Simulation summary

When a (100)-oriented PtAlSi surface (space group F-43m) (outermost layer a half layer of Pt, subsurface AlSi) is calculated with r2SCAN, the WF is 4.7 eV. We ran r2SCAN on a (20-1)-oriented Co₂Ir surface (space group Cm) (outermost layer 3 Co, subsurface CoIr₂) and found that its WF is 4.7 eV. We ran r2SCAN on the (111) surface of half-Heusler HfRhSb (space group F-43m) (ending in Hf over Rh) and found that its WF is 3.7 eV. We ran r2SCAN on a (111)-oriented Nb₂Co₇ surface (space group Fmmm) (outermost layer Co, subsurface Nb) and found that its WF is 4.3 eV.